DFT results

## Cu$_2$NiSn (001) surface (Cmcm, No. 63), 8.7 Å film
BLYP results
remark: doubtful
near-Fermi-level density of states (DOS, window half-width ≈ 0.2 eV): 0.453 states/eV per atom

## Hg$_2$SSe (11$\bar{2}$0) surface (P3m1, No. 156), 8.5 Å film
PBE results
ionization potential: 5.51 eV

## layered α-LiAlO$_2$ (11$\bar{2}$0) surface, 8.4 Å film
PBEsol results
ionization potential: 5.85 eV

## Sc$_4$AlN$_5$ (Immm, No. 71)
r2SCAN results
lattice parameter along the a axis: 3.120 Å
cell length b: 4.470 Å
cell parameter along the c axis: 15.60 Å
density: 4.225 g/cc
mean NN distance: 2.179 Å
shortest interatomic distance d$_{min}$: 2.118 Å

## Mg6As2BiSb (Fmm2), neutral As vacancy, 30-atom cell
RPBE results
remark: doubtful: the moment doesn't fit the electron count, so bands are partly filled on this k-mesh
total spin moment m$_s$ of the cell: 0.778 μ_B
maximum local spin moment: 0.018 μ_B

## Cu$_2$InAlO$_4$ (Pnnm, No. 58)
HSE06+D3(BJ) results
computed largest eigenvalue gap in the neighborhood of the Fermi level: 2.427 eV
computed ε(lowest unoccupied) − ε(highest occupied): 2.427 eV

## AgAl3 (C2/m), (001) surface, 4.8 Å film
PBEsol results
vacuum work function: 4.28 eV

## Bi$_3$SbS$_2$TeSe$_3$ (Cm, No. 8)
r2SCAN+D3(BJ) results
V/N: 28.5 Å3/atom